## Pb3O2Br2 (Pnma)
an optimally tuned hybrid (PBE-based, with a spin-orbit correction) results
calculated difference between the minimum direct gap and the fundamental gap with the optimally tuned hybrid functional: 0.06 eV

## Ba(IO3)2·H2O (P-1)
an optimally tuned hybrid (PBE-based, with a spin-orbit correction) results
calculated difference between the minimum direct gap and the fundamental gap with the optimally tuned hybrid functional: 0.08 eV

## Zn2GeSe4 (I-42m)
an optimally tuned hybrid (PBE-based, with a spin-orbit correction) results
calculated difference between the minimum direct gap and the fundamental gap with the optimally tuned hybrid functional: 0.00 eV

## Ba2SrTe3 (Immm)
an optimally tuned hybrid (PBE-based, with a spin-orbit correction) results
calculated difference between the minimum direct gap and the fundamental gap with the optimally tuned hybrid functional: 0.53 eV

## Ca10Se3F16 (Pmm2)
an optimally tuned hybrid (PBE-based, with a spin-orbit correction) results
calculated difference between the minimum direct gap and the fundamental gap with the optimally tuned hybrid functional: 0.04 eV

## CdZn2O3 (Imm2), permittivity: HSE06
an optimally tuned hybrid (PBE-based, from HSE06's permittivity, with a spin-orbit correction) results
calculated difference between the minimum direct gap and the fundamental gap with the optimally tuned hybrid functional: 0.00 eV

## PtGeS (Pca2_1)
an optimally tuned hybrid (PBE-based, with a spin-orbit correction) results
calculated difference between the minimum direct gap and the fundamental gap with the optimally tuned hybrid functional: 0.54 eV

## B1 CaTe
an optimally tuned hybrid (PBE-based, with a spin-orbit correction) results
calculated difference between the minimum direct gap and the fundamental gap with the optimally tuned hybrid functional: 1.31 eV

## W2Si3O12 (P321)
an optimally tuned hybrid (PBE-based, with a spin-orbit correction) results
calculated difference between the minimum direct gap and the fundamental gap with the optimally tuned hybrid functional: 0.02 eV

## CuAlTe2 (I-42d)
an optimally tuned hybrid (PBE-based, with a spin-orbit correction) results
calculated difference between the minimum direct gap and the fundamental gap with the optimally tuned hybrid functional: 0.00 eV

## thortveitite (Sc2Si2O7)
an optimally tuned hybrid (PBE-based) results
calculated difference between the minimum direct gap and the fundamental gap with the optimally tuned hybrid functional: 0.21 eV
tuned short-range Fock exchange fraction α: 33.1 %
Wannier function spread (tuning orbital): 0.94 Å²